Calculated properties

Within r²SCAN on HSE06 geometries, a complex of a Si-site vacancy and a Ge-site vacancy in zinc-blende Si0.5Ge0.5 (an ordered alloy, charge +1, spin 1/2, about Cs symmetry, nucleus: Si with 3 Ge at 2.42 to 2.54 Å, 3.65 Å from the atom with the most spin, mean of 2 alike) (remark: the isotropic part lacks core polarization) is found to have an isotropic ²⁹Si hyperfine coupling a of -34.4 MHz and an axial ²⁹Si hyperfine coupling b (A∥ = a + 2b) of -1.85 MHz.
gaseous SnCl2(NMe2) (name: dichloro(dimethylamido)tin) was studied in ωB97X-D3(BJ), where its Sn-Cl distance (center to ligand) equals 2.399 Å, its Sn-N distance equals 2.313 Å, its Cl-Sn-Cl angle equals 98 degrees, its smallest Cl-Sn-N angle equals 86 degrees and its largest Cl-Sn-N angle equals 87 degrees.
Ge-Si bond oxidation by H2O2 + HCl in water (SiGe, cluster model GeH2(SiH3)-SiH3) (one-step oxidation by 1 molar preassociated etchant with 3 added explicit waters) was studied in r²SCAN-D4/SMD//B3LYP-D4 (remark: this method missed its lab check), where its Gibbs energy of the reactant complex relative to the separated reactants (25 °C) equals 30.7 kJ/mol, its Gibbs energy of the transition state relative to the separated reactants (Ge-O forms, Si-O forms, Ge-Si breaks, O-O breaks and H transfer, 25 °C) equals 88.6 kJ/mol and its Gibbs energy of the product complex relative to the separated reactants (25 °C) equals -405.2 kJ/mol.
The reaction [C5H7O2]* + Ru(PhEt)(Et-chd) → [C5H7O2]Ru(PhEt)* + Et-chd (Ru(PhEt)(Et-chd) = (1-ethyl-1,4-cyclohexadiene)(ethylbenzene)ruthenium) at a full inhibitor layer of acetylacetone (enol) (bound by Hacac → C5H7O2* + ½ H2; 2.5 per nm²) on bare (0001) face of ruthenium (1.57 nm² slab cell, gas phase at 10 Pa) was studied in transition-state theory on rev-vdW-DF2//r²SCAN+rVV10 (remark: not checked against measurements; from a constrained structure, not a true saddle; the constraint may raise the top; the true top may be higher; with estimated vibrations), where its log10 of the net rate per site in s⁻¹, ignoring competing reactions (150 °C) equals -22.2, its log10 of the net rate per site in s⁻¹, ignoring competing reactions (250 °C) equals -18.0 and its log10 of the net rate per site in s⁻¹, ignoring competing reactions (350 °C) equals -15.2.
Within r²SCAN-D4//ωB97X-D3(BJ), gaseous SnFBr2 (name: dibromofluorotin) (remark: not checked against measurements) is found to have a vertical ionization energy of 9.51 eV, an adiabatic ionization energy of 8.78 eV, a vertical electron affinity of 3.20 eV, an adiabatic electron affinity of 3.92 eV and an anion vertical detachment energy of 4.23 eV.
Within RPBE//rev-vdW-DF2, the reaction Ir(hfac)* → Ir* + hfac* on Ir(111) (hfac: hexafluoroacetylacetonate) (remark: the barrier may be too low, as DFT didn't follow the whole path; DFT didn't follow the whole path) is found to have an activation barrier from the adsorbed reactant of 2.05 eV.
Within hybrid DFT (HSE06), interstitial H in θ-Al2O3 (charge 0, spin 1/2, about Cs symmetry, nucleus: O with 4 Al at 1.82 to 2.00 Å, 2.25 Å from the atom with the most spin, mean of 2 alike) (remark: this charge is never the stable one) is found to have a net p spin on the atom (in its PAW sphere) of 0.021 electrons.
A full inhibitor layer of 1,2-ethanedithiol (bound by ethanedithiol → C2H5S2* + ½ H2) on bare TiN(100) surface (3.4 molecules per nm² in a 1.78 nm² surface cell) was studied in r²SCAN+rVV10, where its work function equals 3.09 eV.
the aqueous cleavage of the Si-O bond of Si(CH3)(OH)2-OSiH3 (a cluster model of a low-k organosilicate) by two HF (3 further explicit waters, etchant at 1 mol/L, its parts already together, associative path) was studied in r²SCAN-D4/SMD//B3LYP-D4 (remark: this method missed its lab check; the change with temperature is unreliable), where its log10 of the Eyring rate per bond in s⁻¹ (80 °C, 1 mol/L of preassociated etchant) equals 1.5.
the gas-phase dissociative ionization e⁻ + InH2(NMe3) → InH2⁺ + NMe3 + 2 e⁻ was studied in ωB97M-V//ωB97X-D3(BJ) (remark: not checked against measurements), where its thermochemical threshold energy at 0 K equals 7.43 eV.
the aqueous reaction HF + GeHF2(GeH3) → GeF3(GeH3) + H2 (undissociated molecules at 1 mol/L in pure water, no explicit solvent) was studied in r²SCAN-D4/SMD//B3LYP-D4 (remark: checked against only a few measurements; the continuum hydrates HF too weakly), where its Gibbs energy of reaction at 25 °C equals -55.5 kJ/mol.
Intact adsorbed Al2Me6 on (101) surface of α-cristobalite SiO2 with a single-silanol density of 4.9 nm⁻² (adsorbed at a surface density of 0.61 × 10¹⁴ per cm²) was studied in r²SCAN on r²SCAN+rVV10 geometries (remark: partly dissociated, with a bond stretched by over 18%), where its shift of the vacuum level by the adsorbate (relative to the adsorbate-free surface) equals 0.11 eV.
Within r²SCAN+rVV10 on rescaled rev-vdW-DF2 geometries, Sn in place of one Co atom 4.0 Å below the ferromagnetic Co(0001) surface (remark: the same calculation in rev-vdW-DF2 missed its lab check on pure metals) is found to have a substitution energy (Sn taken from solid α-Sn, Co returned to ferromagnetic solid Co) of 0.98 eV.
Within LAK on r²SCAN geometries, a hydroxyl's H at an O vacancy holding two H (charge +2) in amorphous In-Ga-Zn oxide (In:Ga:Zn = 4:1:1) (remark: such values missed their lab check, which had only other elements; a learned potential made the glass; some sites include a lasting rearrangement of the glass) is found to have a size of the quadrupole coupling C_Q of ²H (mean over 4 sites) of 0.214 MHz, a size of the quadrupole coupling C_Q of ²H (lowest of 4 sites) of 0.161 MHz, a size of the quadrupole coupling C_Q of ²H (highest of 4 sites) of 0.284 MHz and a scatter (1σ) of the size of the quadrupole coupling C_Q of ²H (over 4 sites) of 0.057 MHz.
Within vdW-DF2, SiMe3(NHSiMe3) adsorbed on bare RuO2(110) (molecularly adsorbed at 0.85 per nm²) (remark: the same calculation in r2SCAN+rVV10 missed its lab check) is found to have an adsorption energy (negative if bound) of -1.52 eV.
Within r²SCAN+rVV10, HfO2 (monoclinic, P21/c) (in-plane cell vectors of the polar phase's (011) plane scaled by +3% biaxial strain, own orientation of lowest energy) is found to have a mean Born effective charge of Hf of 5.16 e and a mean Born effective charge of O of -2.58 e.
wurtzite GaN with Zn on 25% of the cation sites and Zr on 25% of the cation sites (stress-free, one quasi-random Ga24Zn12Zr12N48 cell) was studied in r²SCAN+rVV10, where its mean Born effective charge of Ga (perpendicular to c) equals 2.77 e, its mean Born effective charge of Ga (along c) equals 2.86 e, its mean Born effective charge of Zn (perpendicular to c) equals 1.94 e, its mean Born effective charge of Zn (along c) equals 2.03 e, its mean Born effective charge of Zr (perpendicular to c) equals 3.95 e and its mean Born effective charge of Zr (along c) equals 4.44 e.
Within transition-state theory on optB88-vdW//r²SCAN+rVV10 (no better than guessing on published processes), the initial uptake of tricarbonyl(trimethylenemethane)ruthenium after the inhibitor bis(dimethylamino)dimethylsilane (100 Pa; a layer with a one-molecule gap in each cell wherever it stays) on adsorbate-free TiN(100) versus a-Si3N4 with coverages of 4.3 NH2 nm⁻² and 4.3 NH nm⁻² (gas-phase precursor at a pressure of 10 Pa) (remark: r2SCAN+rVV10 missed its lab check on sticking probabilities; first steps on ideal surfaces, not a film's selectivity; one patch of a glass that a learned potential made; the limits are for a further step that takes 1 s or no time; the slab has a lower form; this approach missed its lab check on selectivity) is found to have a lower limit of log10 of the uptake rate on TiN(100) over that on Si3N4 (350 °C) of -0.8 and a upper limit of log10 of the uptake rate on TiN(100) over that on Si3N4 (350 °C) of 9.0.
A Ga atom (bonded to 4 O; 3.26 Å from the defect) at an O vacancy (charge 0; the missing O was bonded to 2 In and 1 Ga; nearest metals Ga at 1.6 Å, In at 1.8 Å, In at 1.9 Å, In at 3.1 Å and Ga at 3.3 Å) in amorphous In-Ga-Zn-O (In:Ga:Zn = 4:2:3) was studied in DFT (r2SCAN) (remark: not checked against measurements; a learned potential made the glass; with the core hole its sign may differ), where its initial-state Ga 1s binding-energy shift (relative to its element's mean in the defect-free film) equals -0.14 eV and its initial-state Ga 1s binding-energy shift (relative to the same atom without the defect) equals -0.02 eV.
surface decomposition of CNH2* to CNH* + H* on the Si termination of TiSi2(111) in the C54 phase was studied in rev-vdW-DF2, where its N-H distance in the transition state (breaking bond) equals 1.52 Å, its magnitude of the transition state's imaginary frequency (rigid slab) equals 1076 cm-1, its net Bader charge on the adsorbate in the transition state equals -1.80 e and its zero-point correction to the forward barrier equals -0.18 eV.
Within B2GP-PLYP-D3(BJ)//ωB97X-D3(BJ), the gas-phase electron-impact dissociative ionization e + HfCl4(CO) → HfCl4⁺ + CO + 2e (remark: not checked against measurements) is found to have a thermochemical threshold energy at 0 K of 11.70 eV.
Ti at a Σ = 19 (116)[1-10] symmetric tilt GB in body-centred cubic Mo (areal solute density 1/0.61 nm⁻²) was studied in RPBE (remark: only its sign in r2SCAN was checked against measurements), where its Rice-Wang change in the work of separation per solute atom (negative if embrittling) (solute at its most stable site on either fracture surface) equals -0.07 eV.
Cu2SnTe3 (Imm2, orthorhombic) (geometry optimized at the r²SCAN level, axis convention a < c < b) was studied in r²SCAN + Boltzmann transport with a constant relaxation time (remark: this method missed its lab check on Hall coefficients for a constant mean free path; without dispersion, so weakly bound layers or chains may lie too far apart; its Fermi surface is small, so slight doping could change this greatly; it has a gap, or nearly one, in some functional, so may be no metal; a component's sign depends on the scattering that is assumed; so anisotropic that a polycrystal's value can lie far from the mean), where its ordinary weak-field Hall coefficient at 295 K (negative if electron-like) (field along a) equals -266 ×10⁻¹⁰ m³/C, its ordinary weak-field Hall coefficient at 295 K (negative if electron-like) (field along b) equals -145 ×10⁻¹⁰ m³/C, its ordinary weak-field Hall coefficient at 295 K (negative if electron-like) (field along c) equals -312 ×10⁻¹⁰ m³/C and its ordinary weak-field Hall coefficient at 295 K (negative if electron-like) (averaged over directions) equals -241 ×10⁻¹⁰ m³/C.
Within ωB97M-V/C-PCM//B3LYP-D4, the aqueous cleavage of the Si-O bond of Si(CH=CH2)(OH)2-OSiH3 (a cluster model of a low-k film or a silane's monolayer) by HF (1 M etchant, 3 more waters treated explicitly, associative channel) (remark: this method missed its lab check) is found to have a Gibbs energy barrier at 25 °C (largest rise from the reactants or any minimum reached first) of 67.5 kJ/mol and a log10 of the Eyring rate per bond in s⁻¹ (25 °C, 1 mol/L of etchant) of 1.0.
Within ωB97M-V//ωB97X-D3(BJ), the electron-impact fragmentation of LaCl3(OH2) gas into the anion LaCl3⁻ and the cation H2O⁺ (remark: not checked against measurements) is found to have a thermochemical threshold energy at 0 K of 12.13 eV.
Within ωB97M-V//ωB97X-D3(BJ), gaseous NI2⁺ (cation of: nitrogen diiodide) (remark: a ground state's spin is unsure) is found to have a ground-state spin multiplicity of 3.
Within B2GP-PLYP-D3(BJ)//ωB97X-D3(BJ), the gas-phase ion-pair formation e⁻ + MgBr(OH) → Mg(OH)⁺ + Br⁻ + e⁻ (remark: not checked against measurements) is found to have a thermochemical threshold energy at 0 K of 8.36 eV.
Within DFT (r2SCAN), a free-standing 0.76 nm thick (110) film of Cu (Fm-3m) (6 atomic layers, with 5.5 F atoms/nm² adsorbed in an ordered layer on the top face, 300 K, current along [001]) (remark: not checked against measurements) is found to have a ballistic conductance per width (Fermi level shifted by -0.2 eV) of 6.88 G₀/nm, a ballistic conductance per width (Fermi level shifted by -0.1 eV) of 7.47 G₀/nm, a ballistic conductance per width (Fermi level shifted by +0.1 eV) of 8.53 G₀/nm and a ballistic conductance per width (Fermi level shifted by +0.2 eV) of 7.75 G₀/nm.
Within transition-state theory on ωB97M(2)//PBE0-D3(BJ), the gas-phase reaction Hf(NEtMe)4 + NH3 → Hf(NH2)(NEtMe)3 + HNEtMe (remark: not checked against measurements; the barrier from the reactants' complex may be much higher) is found to have a log10 of the rate per molecule in s⁻¹ under 100 Pa of the co-reactant (200 °C) of 0.3, a log10 of the rate per molecule in s⁻¹ under 100 Pa of the co-reactant (300 °C) of 0.6 and a log10 of the rate per molecule in s⁻¹ under 100 Pa of the co-reactant (400 °C) of 0.9.
Within r²SCAN + T-matrix and Boltzmann transport, Ga-site La in alpha-GaN (1e20 neutral defects per cm³ at 300 K, in the relaxation time approximation) (remark: this method missed its lab check) is found to have a phonon frequency (below which 50% of the heat is carried) of 3.7 THz and a phonon mean free path (below which 50% of the heat is carried) of 140 nm.
A Zn atom (neighbours O at 1.88, 2.02 and 2.22 Å; H at 1.60 Å; nearest metal Zn at 2.92 Å; 1.6 Å from the defect) at interstitial H (charge -1; as H on metal; nearest metals Zn at 1.6 Å, Zn at 2.6 Å, Ga at 2.7 Å, Zn at 3.1 Å and In at 3.1 Å) in underdense amorphous InGaZnO4 of density 5.24 g/cm³ was studied in DFT (r2SCAN) (remark: such values missed their lab check; a learned potential made the glass; usually not the lowest form at this charge), where its quadrupole coupling C_Q of ⁶⁷Zn equals 31.4 MHz and its field-gradient asymmetry η equals 0.65.
an adsorbed Ru4 cluster on the basal plane of monolayer 1T-HfS2 (lowest-energy structure found, unreacted with the surface) was studied in HSE06+D3(BJ)//r²SCAN+rVV10 (remark: the same calculation in r2SCAN+rVV10 missed its lab check; a much lower form may have been missed; rests on an intact structure that is metastable against reacting with the surface; the flat form isn't level), where its energy to split into adsorbed clusters of 2 and 2 atoms equals 1.84 eV.